crystal & symmetry & system & theory & remark & direct multiphonon hole capture cross-section at 300 K, charge state 0 [cm²] \\
\hline
4H-SiC & P6$_3$mc & Si$_{C}$–Ge$_{Si}$ pair, hk configuration, Si(h) and C(k) sites, total magnetic moment 1 μ_B for q = +1 and 0 μ_B for q = 0 & DD-r2SCAN + one-dimensional multiphonon theory with HSE06 coupling & the same atoms are lower as another defect; from an extrapolated curve; near or past the s-wave limit, so it only shows fast capture; such values missed their lab check badly, and real capture can be far faster & 2.8e-14 \\